1. antiparallel bilayer of HfSe2 with its upper layer shifted 1/6 of the cell's long diagonal from AbC CbA stacking, under a vertical pressure of 4 GPa, sites lettered from the bottom, anions in capitals, AbC AcB is at 1/3: r2SCAN+rVV10 (remark: not checked against measurements) ΔE (ΔH) relative to AbC AcB stacking 121.95 meV per unit cell, van der Waals gap (distance between facing atomic planes) 3.074 Å, ΔV (top vacuum − bottom vacuum) 25.2 mV